Computed values

According to MN12-L, magnesium selenate in Pmn21, No. 31 has a hole mass (harmonic mean over directions) of 2.453 m_e.